Calculated properties

trigonal tungsten titanium sulfide WTi2S6 in P-31m | r2SCAN | calculated electronic band gap: 0.00 eV
Cs2NaTiF6 in Fm-3m, neutral Cs vacancy, 30-atom cell, from the pure elements | r2SCAN (remark: doubtful: it includes the strain energy of another functional's geometry) | defect formation enthalpy ΔH_f: 1.36 eV
fergusonite LuNbO4, (010) slab, 10.8 Å thick layer | HSE06 | calculated direct gap E_g,dir: 5.108 eV
BeZnTe2 in Pmn21, Bi substituting for Te (next to 3 Be and 1 Zn), 1 in 16 | HSE06 | calculated widest DOS gap near the Fermi level E_F: 2.307 eV | calculated HOMO-LUMO gap: 0.000 eV
monoclinic Se5Te in C2, neutral Se vacancy (site 2 of 3), tellurium-rich, 36 atoms/cell | PBEsol | defect formation enthalpy ΔH_f: 1.05 eV
GaAlBi2 in I-42d | PBEsol | volume: 31.9 Å³/atom
tetragonal intermetallic Ti2MoGa2 in P4/mbm, (101) slab, 12.1 Å thick layer | HSE06 | calculated electronic band gap: 0.00 eV
cubic intermetallic WCr2 in Fd-3m, neutral Cr vacancy, 24 atoms/cell | HSE06 | DOS near E_F (about ±0.4 eV): 0.664 states/eV per atom
cubic intermetallic V7Rh in Im-3m, Pt replacing Rh, site fraction 1/4 | r2SCAN+rVV10 | substitution energy: -0.48 eV
ZrCr6Ge6 in P6/mmm, (10-11) surface, 11.5 Å film | PBEsol | DOS near E_F (about ±0.2 eV): 0.843 states/eV per atom
monoclinic intermetallic InCu3Au4Sn4 in C2/m, (100) slab, 13.2 Å thick layer | r2SCAN+SOC | electron work function: 4.52 eV
Co2Pt2Cu3 in C2/m, (100) surface, 10.2 Å film | HISS | calculated electronic band gap: 0.00 eV
monoclinic ordered TaWSe3.5Te0.5 in Pm, neutral W vacancy (next to 4 Se and 2 Te), 24 atoms/cell | rVV10 | DOS near E_F (about ±0.4 eV): 0.430 states/eV per atom
InGa4Sb5 in Imm2, (100) surface, 8.8 Å film | HLE16 | electron affinity χ: 4.60 eV
CGaNb2 MAX phase, N replacing C, site fraction 1/8 | r2SCAN | DOS near E_F (about ±0.4 eV): 0.393 states/eV per atom
trigonal InSiTe3 in P-31m, Sr replacing In, site fraction 1/6 | HSE06+D3(BJ) | calculated widest DOS gap near the Fermi level E_F: 0.823 eV | calculated HOMO-LUMO gap: 0.000 eV